BeCu2GeSe3S (Cm); PBEsol; v_t (polycrystal): 2.571 km s⁻¹; Θ_D (elastic): 320.0 K
HgBe₅S₃Se₃ (P3m1, #156); PBEsol (remark: without LO-TO splitting); highest-frequency Γ mode without LO–TO splitting: 626 cm^-1